When the (10-10) surface of Pt<sub>7</sub>Rh<sub>2</sub> in P-31m (12.4 Å film) is calculated with DFT (PBEsol), the work function Φ is 5.17 eV.

When a neutral Cu vacancy in Ca2Pt3Cu in R-3m (24-atom cell, from the pure elements) is calculated with HSE06 hybrid DFT (remark: doubtful: it includes the strain energy of another functional's geometry), the formation energy E<sub>f</sub> is 1.32 eV.

When Cr<sub>2</sub>Y<sub>2</sub>C<sub>3</sub> in C2/m is calculated with MACE-MPA-0 (machine-learned potential), the formation energy is -0.37 eV atom⁻¹.

We ran DFT (PBEsol) on In<sub>V</sub> (4-fold site) in VSc<sub>2</sub>O<sub>5</sub> in I-4 (1 in 5) and found that its mean density of states in a window of roughly ±0.4 eV centred on E<sub>F</sub> is 0.214 states/eV per atom, its spin polarization around the Fermi energy is 94.80 %, its net μ<sub>spin</sub> per cell is 3 Bohr magnetons and its largest on-site spin moment is 0.591 Bohr magnetons.